Computed values

Q: What does r2SCAN meta-GGA give for InNaS₂ (R3m, No. 160) (on the lattice of NaScS2)?
A: The average nearest-neighbor distance ⟨dNN⟩ is 2.677 Å and the mean distance between the indium site and the 6 closest atoms is 2.620 Å.

Q: What does PET-OMat-S (machine-learned potential) give for C₅PbSi₄ (Imm2, No. 44)?
A: The Hill shear modulus is 156.5 GPa, the Young's modulus E in the Hill approximation is 363.0 GPa, the νH is 0.160, the longitudinal wave velocity of the polycrystalline aggregate is 8.502 km s⁻¹, the isotropic aggregate VS is 5.410 km s⁻¹ and the elastic Debye temperature θD is 778.0 K.

Task: estimate the r2SCAN meta-GGA result for Na₂NbO₄Tl (I4̄2m, No. 121) (-3% biaxial strain in the (001) plane, other dimensions held).
Answer: strain energy 13.30 meV atom⁻¹ and mean in-plane normal stress in the tension-positive convention -4.689 GPa

Q: What does DFT-LDA give for ITeY (Pmmn, No. 59)?
A: The calculated lowest direct band-gap energy E_dir is 1.281 eV.

Q: What does HSE06 hybrid DFT give for AsGaIn₄P₄ (Imm2, No. 44)?
A: The calculated E_gap is 1.22 eV.

Q: What does HLE17 give for NaLaIn2Br6 (R3) (remark: doubtful)?
A: The calculated E_gap is 1.28 eV.

Q: What does GW (G₀W₀@HSE06) give for Cd₄SeTe₃ (P3m1, No. 156)?
A: The calculated E_gap is 1.46 eV.

Q: What does DFT (PBEsol) give for Cl₃CsRb₂ (P3̄m1, No. 164)?
A: The E_f is -1.99 eV/atom.

Q: What does DFT (PBEsol) give for Ge₃S₄Se₄Si (P1, No. 1)?
A: The compression modulus is 21 GPa.

Q: What does DFT-LDA give for Ge₃Nb₄SiTa₄ (Amm2, No. 38) (remark: doubtful: it includes the strain energy of another functional's geometry)?
A: The E_f is -0.39 eV/atom.

Q: What does DFT (PBEsol) give for AsCuY (P6̄m2, No. 187)?
A: The volume is 18.4 Å³ per atom.

Task: estimate the DFT-LDA result for AlBCu₂Se₄ (I4̄, No. 82) (+3% uniaxial strain along [001], other dimensions held).
Answer: calculated E_gap 1.09 eV